{"formula": "substrate-free 1L 2H-MoS2 with one Ni adatom", "xc": "HSE06", "thermodynamically stable charge state with the Fermi level at mid-gap [e]": 0.00, "stable charge state, max. [e]": 1, "most negative stable charge state [e]": 0.00}
{"formula": "OH on Se's site in free-standing monolayer PdSe2 (pentagonal)", "xc": "dielectric-dependent range-separated hybrid r²SCAN", "thermodynamically stable charge state with the Fermi level at mid-gap [e]": 0.00, "stable charge state, max. [e]": 1, "most negative stable charge state [e]": -1}
{"formula": "Se-site Cu in free-standing 2H-WSe2 single layer", "xc": "r²SCAN+rVV10", "thermodynamically stable charge state with the Fermi level at mid-gap [e]": 0.00}
{"formula": "single Ti atom adsorbed on the S side of free-standing 2H Janus MoSSe monolayer", "xc": "rev-vdW-DF2", "thermodynamically stable charge state with the Fermi level at mid-gap [e]": 0.00}
{"formula": "SH on N's site in free-standing monolayer h-BN", "xc": "dielectric-dependent range-separated hybrid r²SCAN", "thermodynamically stable charge state with the Fermi level at mid-gap [e]": 0.00, "stable charge state, max. [e]": 1, "most negative stable charge state [e]": -1}
{"formula": "W-site Y in free-standing 2H-WS2 single layer", "xc": "r²SCAN+rVV10", "remark": "a further charge may be stable", "thermodynamically stable charge state with the Fermi level at mid-gap [e]": -1}
{"formula": "S-substitutional Au in freestanding ML 1T-SnS2", "xc": "rev-vdW-DF2", "thermodynamically stable charge state with the Fermi level at mid-gap [e]": 1}
{"formula": "free-standing single layer of 1T-SnSe2 with one adsorbed nickel atom", "xc": "r²SCAN+rVV10", "thermodynamically stable charge state with the Fermi level at mid-gap [e]": 0.00}